Calculated properties

Formula & Symmetry & System & Theory & Remark & Result \\
\hline
pristine Cu(111) & - & C atom (in C10H14CuO4; bonded to O and 2 C; one of 4 alike) of the adsorbed product of the step Cu(acac)2 → Cu(acac)* + acac*, at a coverage of 1.14/nm² & RPBE ΔSCF on r²SCAN+rVV10 geometries & its lab check passed, but had no case like this; the product may have lower forms & C 1s core-level binding energy (CLBE, Fermi-level reference, aligned to one measured peak) 285.73 eV \\
gas-phase conversion of TaBr$_2$F$_3$ to TaBrF$_4$ via protonolysis by HF with release of HBr & - & - & ωB97M-V//ωB97X-D3(BJ) & this method missed its lab check on activation energies & ΔH‡ (298 K, singlet path, vs. separated reactants) -15.9 kJ/mol \\
clean Si(001)-2×1, strained by +3.0% in its plane & - & neutral Bi atom on Si's site, 2.51 nm² cell & r²SCAN+rVV10 & this method missed its lab check; a bare dimer is flat rather than buckled in some state; a structure isn't fully relaxed; includes a rearrangement of the surface; on this stretched face a flat dimer may be lower; the reference has a trapped carrier, so it depends on that one's depth & E$_{seg}$, 9th → 3rd layer, under a dimer row (negative if favorable) -0.11 eV \\
tetragonal STO & - & ($\mathrm{F_{O}}$–$\mathrm{Mg_{Ti}}$) defect complex, q = -1, O site (2 Ti at 1.96 Å, 4 Sr at 2.76 Å) & r2SCAN & - & q$_{Bader}$(O) averaged over 2 atoms 3.5 Å from the defect center -1.32 e; Bader partial charge q on one oxygen atom lying 3.6 Å from the defect center -1.31 e; Bader partial charge q on one titanium atom lying 3.9 Å from the defect center 2.28 e; Bader partial charge q on one titanium atom lying 4.0 Å from the defect center 2.28 e; Bader partial charge q on one oxygen atom lying 4.9 Å from the defect center -1.27 e \\
perovskite SrZrO$_3$ with 2 Nd substituting for Sr and 1 Sr vacancy per 8 formula units & - & lowest-energy configuration found, zero stress, space group Pm, pseudocubic axes with a ≤ b ≤ c & r²SCAN+rVV10 & this method missed its lab check & soft-mode frequency (E ∥ a) 92 cm^-1; polar soft-mode frequency ω$_{SM}$ along b 200 cm^-1; c-axis soft-mode frequency 196 cm^-1; soft-mode dielectric strength normalised to the sum over all polar phonons (E ∥ a) 0.14; b-axis soft-mode contribution normalized to the b-axis ionic dielectric constant 0.10; ratio of the soft-mode dielectric strength to the ionic permittivity along c 0.11 \\
non-crystalline In-Ga oxide of metal composition In:Ga = 2:1 & - & Ga atom (bonded to 5 O at 1.82 to 2.19 Å), quenched, defect-free, sample ID 3 & r2SCAN & such values missed their lab check; a learned potential made the glass & quadrupole interaction constant C_Q of the ⁷¹Ga nucleus -26.7 MHz; electric field gradient asymmetry parameter 0.59 \\
(101) surface of α-cristobalite SiO$_2$ with 4.9 Q³ silanols per nm² & - & reaction O-WF5* + MeNH2 → O-WF4(NHMe)* + HF (co-reactant's ligand exchange; following O-H* + WF6 → O-WF5* + HF; the grafted W is bonded to one O of the surface), 1.63 nm² supercell & r²SCAN+rVV10 & not checked against measurements & adsorption energy E$_{ads}$ of the reactant (negative = exothermic) -1.10 eV; energy of reaction ΔE$_r$ (reactants and products both separated) 0.01 eV; ΔE (separated reactants → adsorbed products, before desorption) -0.51 eV; desorption energy of the gas-phase product 0.52 eV \\
anatase (titania) & - & point defect $\mathrm{Zn_{Ti}}$, total magnetic moment 1 μB for q = +1 and 0 μB for q = 0 & r2SCAN & the same atoms are lower as another defect; such barriers missed their lab check, and real ones can be far lower & E$_b$,n (classical, CC diagram, q = +1 before capture) 0.25 eV \\
the aqueous cleavage of the Si-N bond of SiF2-NH in the ring SiF2NH(SiH2NH)3 (a cluster model of silicon nitride) by F⁻ & - & 3 further explicit waters, etchant at 1 mol/L, associative path & ωB97M-V/SMD//B3LYP-D4 & this method missed its lab check & G$_{rel}$ of the reactant complex (RC) at 25 °C, with the infinitely separated reactants set to zero 24.3 kJ/mol; Gibbs free energy of the first transition state (Si-O bond formation and H transfer) relative to the separated reactants at 25 °C 51.1 kJ/mol; relative free energy ΔG of the adduct IM1 at 25 °C (separated reactants taken as zero) 27.2 kJ/mol; ΔG‡(TS2, H transfer) measured from the separated reactants at 25 °C 36.2 kJ/mol; ΔG of the second intermediate vs. separated reactants (adduct, 25 °C) 13.3 kJ/mol; Int3 adduct free energy vs. free reactants (25 °C) 13.1 kJ/mol \\
tungsten mononitride & Pm$\bar{3}$m, cubic & point defect $\mathrm{Be_{W}}$, element-rich limits at μ$_i$ = μ$_i$(pure element) or where a vacancy formation energy reaches zero, other compounds neglected & r2SCAN & not checked against measurements & dissolution energy of Be from bulk Be (W-rich) 2.03 eV; dissolution energy of Be from bulk Be (N-rich) 1.07 eV \\
titanium disilicide & Cmcm, orthorhombic & point defect $\mathrm{Rh_{Ti}}$ & optB86b-vdW on r²SCAN geometries & not checked against measurements & defect formation energy of dissolved Rh, chemical potentials fixed by bulk Rh and bulk Ti 1.86 eV \\
AlN(0001), with three F for every four top Al atoms & - & C atom (bonded to 3 H and Al, and to Al of the surface; one of 2 alike) of intact adsorbed AlMe3, coverage 1.00 per nm² & r²SCAN+rVV10 & the slab has an unscreened polarization field; a bond of the surface opens & d(C–H) 1.10 Å; d(C–Al) 2.03 Å; adsorbate–substrate bond distance d(C–Al) 2.08 Å; z − z(top heavy atom of the adsorbate-free surface) 0.4 Å \\